When manganese oxide (Mn$_7$O$_{12}$) (C2/m, no. 12) is calculated with GGA-PBE, the ΔE$_f$ is -1.7 eV per atom.
When barium iron oxide (Ba$_2$FeO$_4$) (P2$_1$/c, no. 14) is calculated with r²SCANh, the energy gap at the r²SCANh level is 2.08 eV and the ΔE$_g$ (smallest vertical gap minus band gap, r²SCANh) is 0.00 eV.
We ran the learned potential PET-OMATPES, at its own relaxed structure and not DFT's on rubidium nickel iodide (Rb$_2$NiI$_4$) (I$\bar{4}$2m, no. 121) and found that its equilibrium volume predicted by a machine-learned interatomic potential is 44.35 Å³/atom, its formation energy from a machine learning potential at its own optimized geometries is -1.091 eV per atom and its formation energy with respect to competing phases, with relaxations and energies from the same ML interatomic potential is 78 meV/atom.
When the Ca-Ru compound CaRu$_2$ (Fd$\bar{3}$m, no. 227) is calculated with r2SCAN meta-GGA, the largest atom-resolved magnetic moment is 0.98 μB, the spontaneous magnetization is 0.41 T, the abs(P(E$_F$)) is 8 % and the energy gain of the FM state over the most stable alternative spin configuration is 50 meV per magnetic atom.